Computed values

r2SCAN+rVV10 run on N1 Ti2 Zn1 in No. 194, Mo-on-Zn substitution (Mo_Zn), 1-in-8 replacement finished: substitution energy = 0.99 eV
GGA-PBEsol run on Mn2 Ti3 Zr1 in No. 123, vanadium-on-Mn substitution, 1-in-8 replacement finished: substitution energy = 0.98 eV